Crystal & Space group & Case & Theory & Remark & ΔE vs. C2 order [meV/atom] \\
\hline
Be2Si2P3As & Pm & P1 order with 50% unlike pairs & PBEsol & - & 71.32 \\
Hg2Sn2AsSb3 & Amm2, orthorhombic & - & PBEsol+D3(BJ) & doubtful: it includes the strain energy of another functional's geometry & 34.28 \\
SrAg2GeS2Se2 & P1, triclinic & P1 atomic arrangement with 50% mixed pairs & PBEsol & - & 0.659 \\
Cu2Ga2SeTe3 & Cm, monoclinic & - & r2SCANh & doubtful: it includes the strain energy of another functional's geometry & 32.60 \\
Cu2ZnSnS2Se2 & P1, triclinic & P1 atomic arrangement with 67% mixed pairs & PET-OMat-S (machine-learned potential) & - & -1.295 \\
Li2PbSnS2Se2 & P-421m & - & PBEsol & - & -0.205 \\
CuAgCdSiSe2Te2 & Aem2, orthorhombic & - & r2SCAN+D3(BJ) & doubtful: it includes the strain energy of another functional's geometry & 6.059 \\
Be2Ge2PSbAs2 & P1 & P1 order with 58% unlike pairs & PBEsol & doubtful: it relaxed to a cell whose proportions differ from the given one's by over 8% & 23.69 \\
Ag2Ga2SSe3 & P1, triclinic & P1 atomic arrangement with 58% mixed pairs & r2SCAN & - & 74.83 \\
KAlSeS & P-1, triclinic & P-1 atomic arrangement with 71% mixed pairs & PBE0 & doubtful: it includes the strain energy of another functional's geometry & -0.959 \\